Simulation summary

Calculations on a Ta substitutional on Ti (TaTi) in SiTi (Cmmm) (1 out of 16) with GGA-PBEsol yield a substitution energy of 0.66 eV.
Calculations on Al substituting for Si in Sc4Ir7Si6 (Im-3m) (1 in 12) with PET-OMat-S (machine-learned potential) yield a substitution energy of 0.44 eV.
Calculations on Fe substituting for V in TaV4Mo (F-43m) (1 in 16) with GGA-PBE (remark: doubtful: it includes the strain energy of another functional's geometry) yield a substitution energy of -0.29 eV.
Calculations on a Ge substitutional on In (GeIn) in half-Heusler InLiSn (1 out of 8) with GGA-PBEsol (remark: doubtful: it includes the strain energy of another functional's geometry) yield a substitution energy of 0.70 eV.
With PET-OMAD-S (machine-learned potential), we obtain for Se substituting for C in hexagonal WC (P-6m2) (under -3% of biaxial strain in the (0001) plane, 1 in 18) a substitution energy of 4.64 eV.
Calculations on a B substitutional on Ge (BGe) (4-fold site) in Ge$_{5}$N$_{8}$Si (R-3m) (1 out of 10) with r²SCAN yield a substitution energy of 2.19 eV.
Calculations on a Cl substitutional on S (ClS) (site 2 of 3) in wurtz-stannite CdLi$_{2}$S$_{4}$Sn (1 out of 16) with SevenNet-l3i5+D3(BJ) (machine-learned potential) yield a substitution energy of -0.45 eV.
With GGA-PBE, we obtain for a Cd substitutional on Zn (CdZn) (site 2 of 6) in S$_{5}$SeZn$_{6}$ (P3m1) (1 out of 18) a substitution energy of 0.43 eV.
With LDA, we obtain for a Bi substitutional on Mg (BiMg) in MgO (1 out of 16) (remark: doubtful: it includes the strain energy of another functional's geometry) a substitution energy of 9.22 eV.
Calculations on a P substitutional on N (PN) (next to 4 Nb and 2 Ta) in N$_{2}$NbTa (Pmm2) (1 out of 16) with SevenNet-l3i5 (machine-learned potential) yield a substitution energy of 2.26 eV.
Calculations on Si substituting for B in BTaO4 (I41/amd) (1 in 6) with GGA-PBE (remark: doubtful: it includes the strain energy of another functional's geometry) yield a substitution energy of 1.99 eV.
With GGA-PBEsol, we obtain for a Ge substitutional on In (GeIn) in AlInS$_{3}$ (R3c) (1 out of 6) (remark: doubtful: it includes the strain energy of another functional's geometry) a substitution energy of 1.22 eV.